Simulation summary

At the r2SCAN level, Sc₃HfSi₈ in Pmm2 shows a states at the Fermi level per eV per atom of its element (Sc 3d) of 0.44, a states at the Fermi level per eV per atom of its element (Hf 5d) of 0.37 and a states at the Fermi level per eV per atom of its element (Si 3p) of 0.18.
According to r2SCAN, CaMg₃Zn₃ in P2₁/m has a states at the Fermi level per eV per atom of its element (Ca 3d) of 0.78 and a states at the Fermi level per eV per atom of its element (Zn 3d) of 0.005.